Calculated properties

We ran harmonic transition-state theory on rev-vdW-DF2 on MoF6* dissociation into MoF5* and F* on the Si-terminated (112) surface of tetragonal MoSi2 with 19.4 preadsorbed Mo atoms per nm² (1.24 nm² cell) (remark: this method missed its lab check on clean surfaces' barriers; an adsorbed state may be short-lived; may be too fast, as any rise to the separated fragments isn't counted; further bonds break past the saddle) and found that its 200 °C forward rate constant, log10(k/s⁻¹) is 12.5, its 300 °C forward rate constant, log10(k/s⁻¹) is 12.6 and its 400 °C forward rate constant, log10(k/s⁻¹) is 12.7.